* Bi2 O5 Zn1 in Pbca: HSE06 with spin-orbit coupling computed band gap 1.4 eV
* Ag1 F5 Mg2 in Cmcm: HSE06 computed band gap 4.3 eV
* Ag1 As1 Ca1 O4 in Cmcm: G0W0 with spin-orbit coupling computed band gap 3.7 eV
* C1 S32 Si15 in I-4: B3LYP computed band gap 4.5 eV